Simulation summary

harmonic transition-state theory on r2SCAN+rVV10//rev-vdW-DF2 run on splitting of surface-bound (CH3)3CNH2 into surface-bound CH3C(CH2)(CH3)NH2 and H on the rhodium (111) surface already carrying 1.9 ethylcyclopentadienyl ligands per square nanometer, A = 1.57 nm² (remark: the same calculation in rev-vdW-DF2 missed its lab check on clean surfaces' barriers; the slab's lower magnetic state isn't used; may be too fast, as any rise to the separated fragments isn't counted) finished: log10 of the forward rate constant in s⁻¹ (200 °C) = 5.7, log10 of the forward rate constant in s⁻¹ (300 °C) = 6.9, log10 of the forward rate constant in s⁻¹ (400 °C) = 7.7
harmonic transition-state theory on optB88-vdW//rev-vdW-DF2 run on RuO(CH2CHCHCH2)(a) → Ru(CH2CHCHCH2)(a) + O(a) on the Ru(10-15) surface with a preadsorbed oxygen density of 8.9 atoms/nm², A = 1.35 nm² (remark: the same calculation in rev-vdW-DF2 missed its lab check on clean surfaces' barriers; the layer rearranges into a higher form than its reference, and a lower one may exist; the search may have missed a lower arrangement of the layer) finished: log10 of the forward rate constant in s⁻¹ (200 °C) = 0.1, log10 of the forward rate constant in s⁻¹ (300 °C) = 2.4, log10 of the forward rate constant in s⁻¹ (400 °C) = 4.0, log10 of the backward rate constant in s⁻¹ (300 °C, per site at unit coverages) = 0.8
harmonic transition-state theory on r2SCAN+rVV10//rev-vdW-DF2 run on elementary step CH3CH2OH* → CH3CH2O* + H* on Cl-covered Ir(111) with 7.8 preadsorbed Cl atoms per nm², A = 1.03 nm² (remark: the same calculation in rev-vdW-DF2 missed its lab check on clean surfaces' barriers; the layer rearranges into a higher form than its reference, and a lower one may exist; the search may have missed a lower arrangement of the layer) finished: log10 of the forward rate constant in s⁻¹ (200 °C) = -2.0, log10 of the forward rate constant in s⁻¹ (300 °C) = 0.6, log10 of the forward rate constant in s⁻¹ (400 °C) = 2.4, log10 of the backward rate constant in s⁻¹ (300 °C, per site at unit coverages) = 9.6, log10 of the reaction probability per collision from the gas (300 °C, if the layer doesn't block it) = -9.1
harmonic transition-state theory on RPBE//rev-vdW-DF2 run on elementary step MoO2Cl2* → MoOCl2* + O* on Cl-covered Mo(321) with 7.2 preadsorbed Cl atoms per nm², A = 1.11 nm² (remark: the layer rearranges into a higher form than its reference, and a lower one may exist; may be too fast, as any rise to the separated fragments isn't counted) finished: log10 of the forward rate constant in s⁻¹ (200 °C) = 7.8, log10 of the forward rate constant in s⁻¹ (300 °C) = 8.7, log10 of the forward rate constant in s⁻¹ (400 °C) = 9.3, log10 of the reaction probability per collision from the gas (300 °C, if the layer doesn't block it) = -7.5